{"formula": "gas-phase protolysis Ni(CH2CHCH2)Cp + CH3OH → Ni(CH3O)Cp + CH3CHCH2", "xc": "r2SCAN-D4//ωB97X-D3(BJ)", "remark": "the same calculation in ωB97M-V missed its lab check on transition metals' reaction enthalpies", "reaction enthalpy at 298 K [kJ/mol]": 45.5}
{"formula": "amorphous multicomponent oxide with In, Ga and Zn cations in a mole ratio of 1:1:2", "case": "O atom (bonded to 1 In, 1 Ga and 1 Zn at 1.83 to 2.03 Å), defect-free, quenched sample 6", "xc": "DFT (r2SCAN)", "remark": "such values missed their lab check; a learned potential made the glass", "quadrupole coupling C_Q of ¹⁷O [MHz]": 5.19, "field-gradient asymmetry η": 0.66}
{"formula": "Si₄O₅N₂ glass", "case": "one H2 molecule", "xc": "r2SCAN on r2SCAN+rVV10 geometries", "remark": "not checked against measurements; a learned potential made the glass; in some cells the top is approximate, as no saddle converged", "barrier to permeation (highest point of the easiest path through the glass, relative to the free gas, median over 5 cells) [eV]": 0.68, "barrier to diffusion (highest point of the easiest path through the glass, relative to the lowest site, median over 5 cells) [eV]": 0.73}
{"formula": "a free-standing (100) film of 6 cation layers cut from polar orthorhombic (Pca21) HfO2", "case": "polar axis c, with 4 H2O taken up on each face per 25 Å² cell", "xc": "LDA on r2SCAN+rVV10 geometries", "remark": "not checked against measurements", "energy relative to the bulk monoclinic (P21/c) phase and free H2O at 0 K [meV per cation]": -425.8, "energy of the crystal that it was cut from relative to the bulk monoclinic (P21/c) phase [meV per cation]": 48.6}
{"formula": "gas-phase electron-impact dissociative ionization AsOF + e⁻ → O⁺ + AsF + 2e⁻", "xc": "r2SCAN-D4//ωB97X-D3(BJ)", "remark": "not checked against measurements", "thermochemical threshold energy at 0 K [eV]": 19.22}
{"formula": "gas-phase reaction Mo(SiH3)F5 → MoF5 + SiH3", "xc": "r2SCAN-D4//PBE0-D3(BJ)", "remark": "not checked against measurements", "bond dissociation enthalpy at 298 K [kJ/mol]": 105.8}
{"formula": "hydroxylated α-Al₂O₃(0001) (15.3 bridging OH/nm²)", "case": "gain peak (mostly the O-H stretch of hydrogen-bonded OH bonded to two Al; the lower in wavenumber of 2 such) in the infrared difference spectrum (after less before, reacting groups only, field normal to the surface, 20 cm-1 line width) of the step O-H* + Hf(OMe)4 → O-Hf(OMe)3* + MeOH, 1.4 nm² cell", "xc": "r2SCAN+rVV10", "remark": "not checked against measurements; the product may have lower forms", "infrared intensity gained (per cell, as that of one line of the same height) [km/mol]": 280}
{"formula": "cubic GaAs", "case": "Ga vacancy (VGa), charge -2, spin 1/2, about C3v symmetry, nucleus: As with 4 Ga at 2.45 to 2.48 Å, 4.03 Å from the atom with the most spin, mean of 3 alike", "xc": "DD-PBE0 on HSE06 geometries", "remark": "sensitive to the k-mesh", "quadrupole coupling eQVzz/h of ⁷⁵As [MHz]": 7.97, "net spin on the atom (in its Voronoi cell) [electrons]": 0.043}
{"formula": "one extra La atom in 7% F fluorosilicate glass (SiOF)", "case": "charge +1, mean over cells' lowest sites", "xc": "DFT (r2SCAN)", "remark": "this method missed its lab check; the glass is a bond-switching model", "distance from La to its nearest atom [Å]": 2.06}
{"formula": "fluorinated In₂O₃(111) in the bixbyite structure, with 3.4 bridging F nm⁻², after replacing 0.6 O nm⁻² by 2 F each", "case": "1.78 nm² cell", "xc": "r2SCAN+rVV10", "shift of the vacuum level from the unmodified surface (against the potential deep in the slab) [eV]": 0.01}
{"formula": "TaN", "sg": "P-6m2", "case": "F trapped at a vacancy of N, F next to 6 Ta and 8 N, including the vacancy's formation, F taken from HF with release of H2, removed N referred to the pure element", "xc": "DFT (r2SCAN)", "remark": "not checked against measurements", "solution energy (without zero-point energy) [eV]": 5.53, "solution energy (with zero-point energy) [eV]": 5.47}
{"formula": "InGaZnO₄ in a low-density amorphous state at 4.75 g/cm³", "case": "Ga atom (neighbours O at 1.81, 1.82 and 1.83 Å; nearest metal In at 3.14 Å; 1.89 Å from the defect) at an O vacancy (charge +1; the missing O was bonded to 2 In and 1 Ga; nearest metals Ga at 1.9 Å, In at 2.0 Å, In at 2.5 Å, Ga at 3.3 Å and In at 3.7 Å)", "xc": "DFT (r2SCAN)", "remark": "a learned potential made the glass; this form is never the stable one in HSE06", "net s spin on the atom (in its PAW sphere) [electrons]": 0.027, "net p spin on the atom (in its PAW sphere) [electrons]": 0.053, "net d spin on the atom (in its PAW sphere) [electrons]": 0.013}
{"formula": "bond scission of adsorbed AlHBr₂ that gives AlBr₂* and H* on tungsten (110)", "xc": "RPBE//rev-vdW-DF2", "activation barrier from the adsorbed reactant [eV]": 0.22, "energy of the transition state relative to the gas-phase reactant [eV]": -1.81}
{"formula": "decomposition of adsorbed MoCl₅ to adsorbed MoCl₄ and adsorbed Cl on the silicon-terminated (101̄1) face of hexagonal MoSi₂", "xc": "harmonic transition-state theory on r2SCAN+rVV10//rev-vdW-DF2", "remark": "the same calculation in rev-vdW-DF2 missed its lab check on barriers; the surface itself rearranges; it probably has a faster way to split", "log10 of the forward rate constant in s⁻¹ (200 °C)": 9.8, "log10 of the forward rate constant in s⁻¹ (300 °C)": 10.4, "log10 of the forward rate constant in s⁻¹ (400 °C)": 10.8, "log10 of the backward rate constant in s⁻¹ (300 °C, per site at unit coverages)": 5.1, "log10 of the reaction probability per collision from the gas (300 °C)": 0.0}
{"formula": "H₂SO₄-mediated Si–O bond hydrolysis in SiF₃–OSiH₃ (SiO₂ cluster model) in water", "case": "3 further explicit waters, etchant at 1 mol/L, its parts already together, associative path", "xc": "ωB97M-V/SMD//B3LYP-D4", "remark": "this method missed its lab check; in ωB97M-V/SMD it lies below a neighboring minimum, so is no barrier from that side", "Gibbs energy of the second transition state relative to the separated reactants (H transfer, 25 °C) [kJ/mol]": 33.3}
{"formula": "wurtzite AlN with P replacing N at the 180° domain wall on (101̄0)", "case": "the zigzag inversion boundary IDB*, charge 0, one defect per 93 Å² of wall, wall moving held flat", "xc": "PBEsol on r2SCAN+rVV10 geometries", "remark": "not checked against measurements", "barrier for the wall to step through the defect (easier direction) [eV]": 3.004, "barrier for the wall to step through the defect (harder direction) [eV]": 3.065, "highest overall climb for the wall to pass the defect (easier direction) [eV]": 3.145, "highest overall climb for the wall to pass the defect (harder direction) [eV]": 3.172, "barrier for the same area of wall without the defect [eV]": 2.868}